Calculated properties

[DFT-r2SCAN] AuLu₆Na₅S₁₂ [C2, no. 5]: computed band gap = 2.4 eV
[DFT-r2SCAN] Li₃Te₂ [P4/nmm, no. 129], (001) surface: work function = 6.5 eV